Relaxed structures from a DFT study of these cases:
- an O vacancy with 2 N in place of 2 O beside it near the interface of Al2O3 on Si(001)
- an O vacancy near the interface of Al2O3 on Si(001)

They can include metastable forms and reference structures, such as a clean host or a free molecule. Learned potentials proposed many of the starting structures, and made any amorphous part.

A periodic cell (Al54H4N2O90Si104), relaxed in r2SCAN:
254
Lattice="10.8885 0 0 0 10.8885 0 0.0498 0.3116 31.9149" pbc="T T T"
O 1.421 4.233 0.059
O 4.019 7.1 0.106
Si 8.362 2.583 0.539
Si 0.217 5.295 0.527
Si 5.089 5.926 0.522
Si 5.998 10.429 0.488
Si 7.726 8.76 0.628
Si 10.687 0.45 0.662
Si 2.545 3.183 0.685
Si 3.027 8.263 0.707
Si 6.854 1.342 1.828
Si 1.368 6.965 1.793
Si 6.788 6.977 1.831
Si 9.545 4.168 1.873
Si 9.484 9.701 1.861
Si 1.416 1.55 1.952
Si 4.087 4.343 1.967
Si 4.301 9.681 1.994
Si 5.498 2.842 3.132
Si 2.826 0.156 3.221
Si 8.185 5.593 3.152
Si 0.018 8.318 3.155
Si 8.195 0.137 3.328
Si 10.879 2.857 3.312
Si 2.69 5.663 3.295
Si 5.529 8.271 3.365
Si 6.833 4.219 4.526
Si 9.539 6.964 4.542
Si 1.399 9.676 4.532
Si 4.139 1.544 4.578
Si 1.365 4.253 4.626
Si 9.547 1.502 4.666
Si 4.087 6.961 4.657
Si 6.869 9.649 4.689
Si 0.053 0.126 5.947
Si 2.754 2.881 5.948
Si 5.471 5.56 5.933
Si 5.473 0.166 5.967
Si 8.171 2.892 5.959
Si 10.889 5.619 5.953
Si 2.729 8.341 5.964
Si 8.23 8.288 5.997
Si 1.394 1.504 7.305
Si 6.827 1.526 7.332
Si 4.111 4.23 7.309
Si 9.535 4.25 7.311
Si 6.825 6.927 7.308
Si 1.376 6.971 7.318
Si 4.096 9.693 7.316
Si 9.59 9.671 7.324
Si 2.738 0.147 8.687
Si 8.213 0.151 8.669
Si 5.457 2.887 8.689
Si 10.898 2.867 8.658
Si 2.752 5.596 8.664
Si 8.183 5.593 8.69
Si 0.037 8.326 8.7
Si 5.463 8.31 8.661
Si 4.093 1.514 10.019
Si 1.37 4.234 10.001
Si 6.828 4.237 10.046
Si 4.111 6.949 10.037
Si 9.541 6.977 10.027
Si 6.844 9.671 10.008
Si 9.551 1.513 10.055
Si 1.385 9.68 10.067
Si 10.899 0.141 11.443
Si 5.501 0.176 11.35
Si 2.697 2.848 11.371
Si 8.167 2.87 11.422
Si 5.499 5.618 11.423
Si 10.904 5.612 11.364
Si 2.747 8.301 11.413
Si 8.186 8.322 11.42
Si 4.113 4.182 12.652
Si 9.524 4.291 12.709
Si 4.167 9.69 12.664
Si 1.358 1.517 12.796
Si 6.814 1.495 12.792
Si 1.352 6.94 12.761
Si 6.872 6.971 12.827
Si 9.517 9.675 12.807
Si 2.784 5.528 14.003
Si 5.397 2.866 14.113
Si 10.787 2.917 14.107
Si 5.523 8.45 14.134
Si 2.823 10.992 14.06
Si 8.165 0.154 14.22
Si 8.229 5.574 14.227
Si 10.856 8.28 14.173
Si 4.124 6.971 15.241
Si 1.438 4.16 15.354
Si 1.403 9.685 15.379
Si 4.134 1.429 15.511
Si 6.79 4.168 15.476
Si 9.409 1.64 15.568
Si 9.563 6.936 15.669
Si 6.791 9.775 15.671
Si 0.39 0.589 16.455
Si 2.163 2.225 16.576
Si 5.637 5.861 16.62
Si 2.655 8.138 16.631
Si 0.508 5.775 16.802
Si 7.651 2.557 17.02
Si 5.84 0.755 17.141
O 1.543 7.01 17.122
Si 7.9 8.109 17.081
O 6.787 6.907 17.194
H 4.873 5.313 17.757
O 3.602 8.679 17.788
H 0.071 0.288 17.874
O 2.252 2.324 18.214
O 0.449 4.998 18.225
O 7.885 3.292 18.42
O 8.4 8.662 18.486
N 5.46 0.493 18.741
Al 1.643 0.834 19.345
Al 1.159 3.609 19.275
O 1.505 10.013 19.268
N 8.797 0.591 19.434
O 2.595 4.684 19.531
Al 3.787 8.299 19.467
O 5.498 7.663 19.584
Al 7.06 0.88 19.679
O 0.403 2.069 19.677
O 5.492 4.711 19.841
O 7.947 5.63 19.84
Al 1.242 6.034 19.808
Al 6.298 6.198 20.045
O 2.302 7.478 19.997
Al 8.678 9.707 19.951
O 10.737 7.156 20.084
Al 7.522 3.793 20.16
Al 4.527 0.242 20.384
Al 0.886 8.763 20.365
O 2.948 1.047 20.5
Al 9.819 1.597 20.545
O 6.545 2.317 20.483
Al 3.961 4.432 20.582
O 0.436 4.636 20.633
Al 9.13 6.667 20.695
O 4.332 9.423 20.712
O 10.191 9.537 20.825
O 6.931 10.271 20.767
O 9.069 3.173 21.106
O 8.067 8.1 21.114
Al 6.045 8.678 21.079
O 4.16 3.08 21.668
O 6.084 6.65 21.785
O 5.084 0.777 22.032
O 10.637 0.911 21.98
O 3.405 5.502 21.994
Al 2.979 1.796 22.114
O 6.942 4.088 22.103
Al 10.416 4.441 22.118
O 1.402 9.191 22.11
Al 5.841 2.523 22.165
O 9.11 5.713 22.214
O 1.642 2.998 22.439
Al 10.654 10.028 22.506
Al 4.64 6.473 22.768
O 6.217 9.069 22.85
Al 6.685 10.883 22.808
O 7.36 1.655 22.942
Al 8.346 3.094 22.95
Al 8.246 8.428 22.916
Al 2.193 4.585 22.962
O 0.736 5.553 23.073
Al 7.246 5.572 23.132
O 10.028 8.28 23.194
O 2.225 0.766 23.333
O 3.98 7.972 23.277
O 8.375 10.197 23.255
Al 0.48 1.787 23.435
O 10.1 3.145 23.384
Al 2.439 8.789 23.429
Al 0.053 6.966 23.945
O 5.308 2.76 24.008
O 5.504 5.59 23.998
O 7.701 7.124 23.984
O 10.76 10.822 24.222
O 8.004 4.336 24.318
Al 5.013 9.168 24.313
O 3.009 4.179 24.465
O 5.76 10.819 24.501
O 1.486 7.827 24.578
Al 4.77 4.234 24.736
O 3.212 9.698 24.827
Al 9.148 10.489 24.83
Al 2.161 0.433 25.096
Al 5.111 1.409 25.085
O 1.07 2.047 25.259
O 10.286 6.161 25.375
Al 8.9 5.07 25.601
O 3.473 1.568 25.681
Al 7.429 7.678 25.658
O 5.74 8.273 25.679
O 8.578 9.049 25.716
Al 2.339 3.138 25.831
O 8.596 0.605 26.209
Al 2.054 8.467 26.176
O 1.428 10.239 26.439
O 4.538 4.361 26.51
O 7.747 6.099 26.463
O 5.895 2.01 26.571
O 1.866 4.883 26.637
O 9.896 4.236 26.827
O 3.5 7.435 26.772
Al 0.301 5.775 26.932
Al 3.426 5.709 27.068
Al 7.377 1.369 27.176
O 0.843 7.544 27.192
Al 5.208 8.108 27.434
Al 8.255 9.757 27.372
O 2.776 2.867 27.707
Al 4.754 2.864 27.677
O 7.277 8.299 27.712
Al 0.41 10.876 27.732
Al 9.681 2.988 27.991
O 9.957 9.732 27.991
O 7.975 2.653 28.176
Al 7.638 6.6 28.183
O 7.072 10.894 28.227
O 10.632 1.536 28.33
O 5.683 6.546 28.285
O 4.694 9.419 28.401
O 9.463 6.898 28.536
Al 10.677 8.14 28.491
O 0.524 5.252 28.706
O 4.453 1.353 28.787
Al 1.92 4.205 28.766
O 3.341 5.275 28.847
Al 2.723 1.543 28.935
O 1.804 10.949 28.932
O 5.622 3.771 28.967
Al 5.472 10.755 29.113
O 7.977 5.235 29.308
Al 5.019 5.393 29.415
Al 7.305 3.642 29.524
Al 9.827 5.42 29.617
O 9.908 3.519 29.689
O 1.666 2.72 29.855
O 0.575 8.574 29.921
Al 10.883 2.094 30.149
Al 1.408 9.952 30.366
O 5.707 10.915 30.842
O 0.401 0.451 31.023
O 5.526 5.554 31.042
O 7.526 3.166 31.156
O 10.265 6.021 31.185
H 8.19 8.69 31.16
H 3.408 2.861 31.528
O 2.616 9.648 31.517
O 9.778 1.995 31.892

A periodic cell (Al54H4N2O90Si104, charge -1, net moment 1 μB), relaxed in r2SCAN:
254
Lattice="10.8885 0 0 0 10.8885 0 0.0498 0.3116 31.9149" pbc="T T T"
O 1.428 4.22 0.058
O 4.016 7.082 0.109
Si 8.362 2.581 0.539
Si 0.228 5.289 0.538
Si 5.095 5.914 0.531
Si 5.997 10.425 0.493
Si 7.724 8.752 0.64
Si 10.693 0.45 0.666
Si 2.547 3.171 0.71
Si 3.029 8.248 0.719
Si 6.862 1.33 1.839
Si 1.375 6.95 1.82
Si 6.791 6.963 1.845
Si 9.55 4.158 1.881
Si 9.491 9.692 1.869
Si 1.416 1.537 1.973
Si 4.098 4.327 1.983
Si 4.304 9.668 2.003
Si 2.827 0.136 3.242
Si 5.503 2.821 3.159
Si 8.188 5.576 3.171
Si 0.018 8.302 3.179
Si 8.199 0.12 3.349
Si 10.878 2.843 3.334
Si 2.7 5.641 3.322
Si 5.528 8.253 3.382
Si 4.141 1.515 4.61
Si 6.844 4.197 4.554
Si 9.544 6.939 4.573
Si 1.405 9.653 4.563
Si 9.554 1.48 4.697
Si 1.372 4.228 4.659
Si 4.098 6.938 4.69
Si 6.872 9.622 4.717
Si 0.06 0.099 5.982
Si 5.471 0.129 6.005
Si 2.756 2.848 5.986
Si 8.177 2.869 5.992
Si 5.481 5.533 5.969
Si 10.893 5.59 5.989
Si 2.734 8.314 5.996
Si 8.229 8.255 6.033
Si 4.124 4.193 7.346
Si 1.401 1.468 7.359
Si 6.831 1.496 7.363
Si 9.544 4.217 7.362
Si 1.386 6.941 7.356
Si 6.836 6.886 7.367
Si 9.595 9.636 7.36
Si 4.096 9.651 7.373
Si 2.74 0.107 8.749
Si 8.214 0.118 8.694
Si 0.014 2.826 8.711
Si 5.463 2.843 8.728
Si 2.764 5.56 8.692
Si 0.041 8.289 8.737
Si 5.464 8.26 8.719
Si 8.194 5.548 8.756
Si 1.399 4.194 10.039
Si 6.858 9.636 10.045
Si 4.114 1.469 10.084
Si 9.541 1.463 10.109
Si 6.839 4.167 10.113
Si 4.121 6.876 10.105
Si 9.567 6.939 10.092
Si 1.369 9.638 10.133
Si 5.528 0.124 11.403
Si 2.726 2.823 11.414
Si 0.042 5.545 11.404
Si 2.737 8.239 11.449
Si 8.159 2.786 11.503
Si 5.513 5.531 11.491
Si 8.2 8.302 11.451
Si 10.868 10.988 11.511
Si 4.159 9.637 12.688
Si 1.332 1.52 12.813
Si 4.162 4.074 12.78
Si 9.526 4.239 12.752
Si 1.36 6.878 12.825
Si 6.903 6.929 12.839
Si 6.806 1.41 12.929
Si 9.462 9.661 12.924
Si 2.829 5.469 14.048
Si 2.81 11 13.99
Si 5.522 8.346 14.101
Si 10.782 2.885 14.164
Si 8.208 5.501 14.222
Si 10.817 8.216 14.194
Si 5.473 2.774 14.303
Si 8.094 10.966 14.442
Si 4.284 6.818 15.313
Si 1.458 9.618 15.274
Si 1.452 4.142 15.396
Si 4.075 1.243 15.622
Si 7.106 3.913 15.574
Si 9.465 1.575 15.712
Si 9.561 6.848 15.717
Si 6.674 9.516 15.835
Si 0.531 0.518 16.412
Si 2.786 8.149 16.473
Si 2.197 2.221 16.573
Si 5.809 5.553 16.603
Si 0.594 5.841 16.746
O 1.671 7.087 17.11
Si 7.878 7.89 17.115
Si 4.926 10.503 17.272
O 6.795 6.624 17.539
H 4.858 4.964 17.574
O 3.745 9.068 17.61
H 0.296 0.187 17.863
Si 8.465 1.867 17.888
O 2.207 2.365 18.24
O 0.507 5.118 18.213
O 8.401 8.595 18.472
O 8.355 3.313 18.584
N 5.164 0.233 18.823
N 8.664 0.726 19.249
Al 1.086 3.645 19.233
Al 1.621 0.868 19.259
O 1.771 10.003 19.299
Al 3.712 8.503 19.409
O 5.428 7.842 19.452
Al 6.773 0.801 19.585
O 0.314 2.063 19.629
O 2.53 4.68 19.598
Al 1.216 6.068 19.744
Al 6.317 6.325 19.669
O 5.471 4.832 19.767
O 7.963 5.664 19.86
O 2.313 7.518 19.862
Al 8.636 9.654 19.883
O 10.767 7.243 20.143
Al 7.597 3.838 20.171
Al 0.914 8.809 20.327
O 6.53 2.353 20.356
Al 4.301 0.201 20.497
Al 3.972 4.503 20.534
O 2.797 1.113 20.574
Al 9.776 1.635 20.567
O 0.288 4.7 20.554
Al 9.172 6.648 20.711
O 10.227 9.748 20.671
O 7.012 10.221 20.656
O 4.232 9.383 20.871
Al 5.989 8.67 21.049
O 8.186 8.129 21.101
O 9.076 3.167 21.2
O 4.127 3.12 21.629
O 6.055 6.801 21.596
O 5.174 0.776 21.947
O 10.574 0.98 22.008
O 6.932 4.114 22.045
O 3.417 5.575 21.952
Al 2.788 2.01 22.073
Al 5.831 2.544 22.076
Al 10.475 4.419 22.138
O 1.384 9.249 22.084
O 9.12 5.702 22.246
O 1.492 3.2 22.381
Al 10.632 10.086 22.463
Al 4.685 6.548 22.653
O 6.239 9.124 22.815
Al 6.693 10.929 22.805
O 7.358 1.694 22.89
Al 2.204 4.721 22.94
Al 8.232 8.478 22.874
Al 8.333 3.135 22.965
O 0.741 5.658 23.032
Al 7.281 5.601 23.069
O 10.028 8.358 23.148
O 8.391 10.251 23.22
O 2.157 0.965 23.33
O 3.987 7.979 23.307
Al 2.449 8.817 23.385
Al 0.4 1.817 23.52
O 10.069 3.188 23.485
O 5.314 2.799 23.95
O 5.527 5.628 23.875
Al 10.921 7.035 23.918
O 7.695 7.166 23.938
O 10.754 10.882 24.216
O 7.952 4.371 24.309
Al 5.013 9.217 24.277
O 3.019 4.198 24.399
O 5.774 10.869 24.477
O 1.473 7.898 24.555
Al 4.787 4.29 24.658
O 3.219 9.818 24.7
Al 9.141 10.525 24.81
Al 5.123 1.469 25.049
Al 2.18 0.496 25.076
O 1.062 2.093 25.315
O 10.276 6.193 25.336
Al 8.893 5.094 25.571
Al 7.423 7.709 25.621
O 3.489 1.629 25.661
O 5.739 8.322 25.652
O 8.573 9.08 25.679
Al 2.353 3.201 25.815
O 8.58 0.637 26.18
Al 2.022 8.486 26.172
O 4.538 4.413 26.445
O 7.75 6.137 26.435
O 1.462 10.267 26.421
O 5.91 2.064 26.537
O 1.876 4.942 26.556
O 3.491 7.486 26.744
O 9.893 4.266 26.802
Al 0.3 5.786 26.894
Al 3.425 5.752 27.035
Al 7.379 1.41 27.163
O 0.822 7.56 27.161
Al 8.253 9.796 27.342
Al 5.218 8.154 27.413
Al 4.761 2.911 27.642
O 2.791 2.931 27.701
O 7.282 8.333 27.683
Al 0.435 10.905 27.725
O 9.963 9.764 27.938
Al 9.697 3.019 27.983
O 7.987 2.687 28.165
Al 7.644 6.631 28.162
O 7.075 10.93 28.208
O 10.637 1.557 28.325
O 5.684 6.587 28.261
O 4.703 9.464 28.376
O 9.462 6.927 28.528
Al 10.666 8.173 28.461
O 0.534 5.269 28.666
O 4.469 1.395 28.757
Al 1.934 4.237 28.803
O 3.345 5.322 28.816
Al 2.739 1.586 28.923
O 5.629 3.818 28.928
O 1.829 10.985 28.92
Al 5.48 10.791 29.112
O 7.984 5.262 29.288
Al 5.023 5.436 29.401
Al 7.307 3.673 29.518
Al 9.839 5.446 29.611
O 9.926 3.55 29.676
O 1.671 2.743 29.846
O 0.59 8.624 29.863
Al 10.882 2.115 30.165
Al 1.432 9.979 30.361
O 5.708 10.931 30.838
O 0.425 0.469 31.019
O 5.525 5.563 31.028
O 7.54 3.177 31.14
O 10.308 6.031 31.172
H 8.185 8.681 31.169
H 3.399 2.845 31.542
O 2.623 9.619 31.508
O 9.784 1.995 31.87

A periodic cell (Al54H4N2O90Si104, charge -2), relaxed in r2SCAN:
254
Lattice="10.8885 0 0 0 10.8885 0 0.0498 0.3116 31.9149" pbc="T T T"
O 1.421 4.218 0.068
O 4.017 7.088 0.109
Si 8.362 2.586 0.536
Si 0.224 5.29 0.541
Si 5.095 5.918 0.527
Si 6 10.427 0.494
Si 7.728 8.755 0.641
Si 10.697 0.46 0.659
Si 2.546 3.172 0.708
Si 3.028 8.253 0.719
Si 6.867 1.333 1.839
Si 1.377 6.952 1.821
Si 6.794 6.965 1.843
Si 9.549 4.159 1.885
Si 9.499 9.697 1.865
Si 1.419 1.539 1.975
Si 4.101 4.328 1.978
Si 4.306 9.67 2.005
Si 2.83 0.138 3.245
Si 5.506 2.824 3.159
Si 8.189 5.579 3.174
Si 0.022 8.306 3.18
Si 8.207 0.123 3.348
Si 10.883 2.845 3.335
Si 2.705 5.642 3.321
Si 5.533 8.255 3.382
Si 4.147 1.517 4.612
Si 6.847 4.199 4.558
Si 9.548 6.942 4.575
Si 1.411 9.654 4.567
Si 9.562 1.48 4.698
Si 1.378 4.228 4.66
Si 4.104 6.937 4.69
Si 6.879 9.624 4.715
Si 0.066 0.1 5.988
Si 5.48 0.132 6.005
Si 2.762 2.848 5.99
Si 8.185 2.87 5.991
Si 5.486 5.534 5.974
Si 0.011 5.591 5.991
Si 2.742 8.314 5.998
Si 8.234 8.257 6.036
Si 1.408 1.468 7.365
Si 6.843 1.496 7.362
Si 4.13 4.193 7.351
Si 9.551 4.218 7.365
Si 1.394 6.941 7.359
Si 6.842 6.887 7.373
Si 9.602 9.635 7.367
Si 4.106 9.652 7.374
Si 8.221 0.119 8.701
Si 0.02 2.826 8.716
Si 5.478 2.842 8.727
Si 2.769 5.559 8.699
Si 0.05 8.286 8.743
Si 5.472 8.264 8.726
Si 2.751 0.106 8.753
Si 8.202 5.548 8.761
Si 1.406 4.191 10.048
Si 4.134 1.466 10.079
Si 9.55 1.462 10.117
Si 6.85 4.165 10.119
Si 4.129 6.877 10.111
Si 9.576 6.937 10.101
Si 1.38 9.635 10.137
Si 6.867 9.636 10.055
Si 5.539 0.126 11.414
Si 2.746 2.816 11.405
Si 0.044 5.539 11.417
Si 8.167 2.785 11.514
Si 5.523 5.533 11.496
Si 2.745 8.237 11.458
Si 8.212 8.301 11.462
Si 10.882 10.984 11.512
Si 4.17 9.634 12.697
Si 1.355 1.519 12.799
Si 4.172 4.072 12.779
Si 9.54 4.225 12.774
Si 1.363 6.876 12.835
Si 6.919 6.923 12.849
Si 6.819 1.409 12.945
Si 9.471 9.668 12.934
Si 2.829 5.458 14.05
Si 2.818 10.996 13.999
Si 5.542 8.35 14.109
Si 10.8 2.842 14.162
Si 8.206 5.484 14.243
Si 10.819 8.216 14.206
Si 5.479 2.776 14.315
Si 8.123 10.98 14.46
Si 4.285 6.82 15.298
Si 1.46 9.619 15.289
Si 1.45 4.128 15.398
Si 4.09 1.245 15.625
Si 7.104 3.898 15.615
Si 9.471 1.602 15.747
Si 9.557 6.844 15.73
Si 6.682 9.539 15.848
Si 0.529 0.526 16.415
Si 2.784 8.134 16.47
Si 2.205 2.211 16.575
Si 5.797 5.557 16.596
Si 0.589 5.824 16.751
O 1.673 7.065 17.108
Si 7.871 7.903 17.129
Si 4.923 10.496 17.275
H 4.837 4.978 17.565
O 6.774 6.634 17.551
O 3.732 9.037 17.604
H 0.317 0.189 17.876
Si 8.282 1.84 17.863
O 2.228 2.349 18.242
O 0.499 5.104 18.22
O 8.382 8.597 18.497
O 8.369 3.295 18.605
N 5.101 11.058 18.85
Al 1.106 3.627 19.227
N 8.672 0.715 19.282
Al 1.63 0.85 19.261
O 1.806 9.974 19.318
Al 3.679 8.537 19.419
Al 6.744 0.807 19.506
O 5.405 7.845 19.466
O 0.34 2.058 19.641
O 2.547 4.68 19.567
Al 6.31 6.33 19.611
Al 1.218 6.053 19.743
O 5.474 4.832 19.755
O 7.952 5.675 19.844
O 2.303 7.506 19.873
Al 8.627 9.712 19.883
Al 7.581 3.83 20.144
O 10.756 7.221 20.138
Al 0.907 8.787 20.33
O 6.504 2.337 20.35
Al 9.767 1.652 20.538
Al 3.974 4.504 20.521
Al 4.294 11.06 20.524
O 2.796 1.096 20.584
O 0.341 4.674 20.578
Al 9.139 6.681 20.689
O 10.229 9.72 20.674
O 6.969 10.252 20.68
O 4.217 9.358 20.92
O 8.154 8.153 21.102
Al 5.991 8.658 21.051
O 9.072 3.188 21.201
O 4.122 3.129 21.625
O 6.059 6.784 21.609
O 3.401 5.571 21.946
O 5.122 0.786 21.985
O 10.559 0.983 21.997
O 6.919 4.11 22.035
Al 2.823 1.977 22.087
Al 5.822 2.542 22.062
Al 10.429 4.434 22.117
O 1.377 9.235 22.087
O 9.101 5.727 22.223
O 1.517 3.152 22.423
Al 10.629 10.09 22.451
Al 4.67 6.545 22.644
O 6.235 9.115 22.825
Al 6.684 10.924 22.765
O 7.339 1.694 22.888
Al 2.187 4.705 22.928
Al 8.222 8.484 22.874
Al 8.318 3.134 22.954
O 0.722 5.642 23.032
Al 7.258 5.615 23.034
O 10.016 8.36 23.15
O 8.381 10.256 23.219
O 2.164 0.92 23.327
O 3.982 7.971 23.324
Al 2.446 8.811 23.382
Al 0.408 1.833 23.484
O 10.06 3.198 23.476
O 5.299 2.805 23.949
O 5.515 5.636 23.874
Al 10.914 7.033 23.903
O 7.693 7.165 23.936
O 10.753 10.878 24.211
O 7.942 4.384 24.293
Al 5.015 9.209 24.279
O 3.007 4.224 24.412
O 1.467 7.885 24.548
O 5.764 10.861 24.477
Al 4.78 4.297 24.652
O 3.2 9.784 24.741
Al 9.139 10.525 24.801
Al 5.115 1.464 25.033
Al 2.159 0.488 25.07
O 1.056 2.094 25.301
O 10.273 6.2 25.332
O 3.48 1.621 25.646
Al 8.887 5.101 25.553
Al 7.424 7.709 25.609
O 5.743 8.323 25.66
O 8.571 9.082 25.683
Al 2.353 3.189 25.797
Al 2.035 8.501 26.147
O 8.58 0.635 26.181
O 4.547 4.42 26.443
O 7.753 6.146 26.436
O 1.445 10.274 26.424
O 5.902 2.061 26.529
O 1.872 4.929 26.594
O 3.494 7.489 26.743
O 9.885 4.274 26.794
Al 0.293 5.801 26.887
Al 3.433 5.757 27.026
Al 7.373 1.412 27.153
O 0.827 7.572 27.152
Al 8.251 9.801 27.34
Al 5.22 8.159 27.416
Al 4.765 2.916 27.633
O 2.806 2.923 27.682
O 7.28 8.345 27.7
Al 0.427 10.914 27.723
O 9.959 9.773 27.946
Al 9.689 3.027 27.974
O 7.981 2.691 28.157
Al 7.645 6.642 28.16
O 7.072 10.938 28.207
O 10.631 1.568 28.32
O 5.686 6.591 28.262
O 4.702 9.465 28.386
O 9.461 6.942 28.533
Al 10.672 8.182 28.453
Al 1.928 4.25 28.741
O 0.523 5.285 28.663
O 4.472 1.4 28.762
O 3.347 5.325 28.807
Al 2.742 1.596 28.914
O 5.631 3.821 28.926
O 1.827 10.997 28.917
Al 5.481 10.796 29.111
O 7.983 5.271 29.287
Al 5.022 5.437 29.395
Al 7.31 3.679 29.513
Al 9.838 5.457 29.608
O 9.918 3.557 29.669
O 1.669 2.766 29.817
O 0.594 8.633 29.859
Al 10.888 2.13 30.15
Al 1.435 9.989 30.354
O 5.711 10.933 30.84
O 0.432 0.485 31.013
O 5.521 5.568 31.024
O 7.54 3.185 31.138
O 10.303 6.033 31.175
H 8.186 8.685 31.168
H 3.386 2.843 31.534
O 2.619 9.626 31.51
O 9.786 2.004 31.867
